{"compound": "a-SiO₂ with OH coverage of 4.1 nm⁻²", "system": "O atom (bonded to C and Ti; one of 3 alike) of intact adsorbed Ti(OMe)4, coverage 0.69 per nm²", "method": "PBEsol ΔSCF on r2SCAN+rVV10 geometries", "remark": "its lab check passed, but had no case like this; one small patch, and a learned potential made the glass; the surface is metastable, as it has a lower form", "O 1s core ionization energy (relative to the vacuum level of the surface with no adsorbate, calibrated using one experimental peak) [eV]": 537.23, "O 1s chemical shift referenced to the substrate's own O 1s line [eV]": -0.94}